amorphous In-Ga-Zn-O (In:Ga:Zn = 3:1:1), H on metal at an O vacancy holding one H (charge -1; with two electrons trapped on metals) by HSE06 on r²SCAN geometries (remark: such values missed their lab check, which had only other elements; a learned potential made the glass; most sites may ionize in a larger cell; some sites aren't minima in HSE06; some sites include a lasting rearrangement of the glass; most sites are probably less stable than at charge +1) => mean abs(C_Q) of ²H over 12 sites coordinated by 1 In and 1 Zn 0.068 MHz